[r2SCAN+rVV10 with HSE06 band edges] CaZrO3(010) (Pnma)/BaSnO3(100) (Pm-3m): ΔE_v (CaZrO3 relative to BaSnO3) = 0.370 eV, ΔE_c (CaZrO3 relative to BaSnO3) = 3.42 eV
[r2SCAN+rVV10 with HSE06 band edges] KHoS2(0001) (R-3m)/AgCuS(100) (Cmcm) (remark: 4f levels left out): ΔE_v (KHoS2 relative to AgCuS) = -0.129 eV, ΔE_c (KHoS2 relative to AgCuS) = 1.92 eV
[r2SCAN+rVV10 with HSE06 band edges] ZrSiO4(110) (I41/amd)/CaSe(100) (Fm-3m): ΔE_v (ZrSiO4 relative to CaSe) = -3.73 eV, ΔE_c (ZrSiO4 relative to CaSe) = -0.0861 eV
[r2SCAN+rVV10 with HSE06 band edges] MoS2(0001) (P63/mmc)/GeTe(111) (Fm-3m): ΔE_v (MoS2 relative to GeTe) = -1.15 eV, ΔE_c (MoS2 relative to GeTe) = 0.0195 eV